First-principles data

Rb₂MgCl₂I₂ [I4/mmm, tetragonal], point defect Se_I, substitution level 1/10 by r2SCAN (remark: doubtful) -> largest local magnetic moment (spin contribution) 0.621 Bohr magnetons
Zr₅Ru [C2/m, monoclinic] by r2SCAN -> a 11.00 Å, unit-cell edge length b 3.322 Å, c-axis length 7.399 Å, crystal density 7.266 g/cm3, average nearest-neighbour interatomic distance 2.861 Å, cell angle beta (conventional cell) 109.6 °
Sr₃Cu₂In₄ [C2/m, monoclinic] by AM05 -> computed energy gap 0.00 eV
La₂Pd₄NiSb₃ [P4̄m2, tetragonal] by r2SCAN -> D(E) averaged from about 0.4 eV below to about 0.4 eV above EF 0.741 states/eV per atom
Tl₂ZrCl₄Br₂ [C2/m, monoclinic] by WC -> computed energy gap 3.00 eV
Sc16SeS [P-62m] by r2SCAN -> E_form -0.44 eV/atom
ordered In₀.₂₅Ga₀.₇₅Se₀.₇₅S₀.₂₅, neutral point defect V_Se (next to 3 Ga) in a sheet, 48-atom supercell, referenced to the pure elements by r²SCAN+D3(BJ) -> E_form 3.18 eV
CrB-type NbB [Cmcm], Al substituting for B, 1 in 14 by r²SCAN+SOC (remark: doubtful: it includes the strain energy of another functional's geometry) -> substitution energy 2.60 eV
ordered LaPt₂Ge₀.₅Si₁.₅ [P4̄m2, tetragonal], neutral point defect Nᵢ, cell size N_atoms = 30 by optB88-vdW -> D(E) averaged from about 0.4 eV below to about 0.4 eV above EF 0.407 states/eV per atom
PrFe₄As₁₂ [Im3̄, cubic], neutral point defect Feᵢ, cell size N_atoms = 34 by vdW-DF2 (remark: doubtful) -> M_tot per cell 0.614 Bohr magnetons, largest local magnetic moment (spin contribution) 2.081 Bohr magnetons
HfCo₄Ge₆ (001) surface [I4̄2m, tetragonal], thickness t = 4.3 Å by PBEsol -> workfunction 4.97 eV
HfTi₄NbN₆ [Pm, monoclinic], point defect Pb_Ti (site 4 of 4), substitution level 1/8 by r²SCAN+SOC (remark: doubtful: it includes the strain energy of another functional's geometry) -> substitution energy 8.48 eV
Pt₂AuCu₅ [I4/mmm, tetragonal], neutral point defect Pt_Cu (next to 2 Au, 6 Cu and 4 Pt), cell size N_atoms = 32 by PBEsol -> D(E) averaged from about 0.4 eV below to about 0.4 eV above EF 0.474 states/eV per atom
KBrF₆ (112̄0) surface [R3̄m, rhombohedral], thickness t = 7.7 Å by r²SCAN+rVV10 -> E_vac − E_CBM 4.47 eV
Pt₂AuZn₆ (100) surface [C2/m, monoclinic], thickness t = 8.1 Å by HSE12s -> workfunction 4.35 eV
ScAu₅ (010) surface [C2/m, monoclinic], thickness t = 4.1 Å by PBEsol -> computed energy gap 0.00 eV